{"compound": "Ca3LaSe4", "space_group": "Cmmm", "method": "PET-OMAD-S (machine-learned potential)", "average volume per atom [Å^3/atom]": 25.8}
{"compound": "NaYSSe", "space_group": "R3m", "method": "LDA", "onset energy of strong light absorption (abs. coeff. 10/μm) [eV]": 2.771, "reflectivity R(λ = 589 nm) [%]": 24.02, "n(589 nm)": 2.922, "optical constant k at λ = 589 nm": 0.000, "n(193 nm)": 2.046, "optical constant k at λ = 193 nm": 2.073}
{"compound": "ordered Sr0.5Ca0.5IrAl3", "space_group": "Amm2", "method": "PBEsol", "average volume per atom [Å^3/atom]": 19.8}
{"compound": "Mn4CoRh7Al4", "space_group": "P-43m", "method": "SevenNet-0 (machine-learned potential)", "remark": "without LO-TO splitting", "top zone-centre optical mode [cm^-1]": 274}
{"compound": "ordered CsCd0.5Zn0.5F3", "space_group": "I4/mmm", "method": "PBEsol", "average volume per atom [Å^3/atom]": 16.2}
{"compound": "rhombohedral perovskite BiAlO3", "method": "MACE-MPA-0 (machine-learned potential)", "incompressibility [GPa]": 118}
{"compound": "ZrCuAl", "space_group": "P-62m", "method": "PET-OMAD-S (machine-learned potential)", "incompressibility [GPa]": 117}
{"compound": "HfTi2N3", "space_group": "P21/m", "method": "HSEsol", "mean density of states in a window of roughly ±0.4 eV centred on EF [states/eV per atom]": 0.288}
{"compound": "Ca3La3As2PS3", "space_group": "Cm", "method": "PET-MAD-S 1.6 (machine-learned potential)", "modulus of rigidity (Hill average) [GPa]": 37.16, "VRH Young's modulus [GPa]": 91.01, "VRH Poisson's ratio": 0.225, "aggregate compressional wave velocity VP [km s⁻¹]": 4.964, "vt (polycrystal) [km s⁻¹]": 2.958, "θD from elastic constants [K]": 326.9}
{"compound": "Ti2Rh", "space_group": "I4/mmm", "system": "+3% uniaxial strain along [001]", "method": "r2SCAN", "mean lateral strain ε_lat [%]": -0.852}
{"compound": "Sr2RhZn", "space_group": "Amm2", "method": "r2SCAN", "crystal density [g/cm³]": 5.034, "mean NN distance [Å]": 2.829, "cell parameter a [Å]": 4.372, "unit-cell parameter b [Å]": 4.524, "c-axis length [Å]": 11.46, "shortest Rh nearest-neighbor distance [Å]": 2.498}
{"compound": "MnFeCoNi", "space_group": "R3m", "method": "PBEsol", "cell parameter a [Å]": 2.438, "c-axis length [Å]": 24.15, "crystal density [g/cm³]": 9.154, "mean NN distance [Å]": 2.417, "d_min(Fe–first shell) [Å]": 2.438, "longest Fe–X distance (X = first-shell neighbor) [Å]": 2.485}
{"compound": "K2MgCoH6", "space_group": "P-3m1", "system": "at 5 GPa", "method": "GAM", "average volume per atom [Å^3/atom]": 12.2}
{"compound": "ZnSnSe", "space_group": "P3m1", "method": "r2SCAN", "mean density of states in a window of roughly ±0.2 eV centred on EF [states/eV per atom]": 0.328, "average electron speed at the Fermi level [10⁵ m/s]": 8.497}
{"compound": "BaNiGe2", "space_group": "Cmcm", "system": "on the lattice of CaNiGe2", "method": "PBEsol", "mean density of states in a window of roughly ±0.2 eV centred on EF [states/eV per atom]": 0.595, "modulus of rigidity (Hill average) [GPa]": 56.05, "VRH Young's modulus [GPa]": 148.5, "VRH Poisson's ratio": 0.325, "aggregate compressional wave velocity VP [km s⁻¹]": 5.221, "vt (polycrystal) [km s⁻¹]": 2.661}
{"compound": "Hf2Co2Cu", "space_group": "P4/mbm", "system": "on the lattice of Hf2Co2Au", "method": "HSE06", "calculated band gap [eV]": 0.00}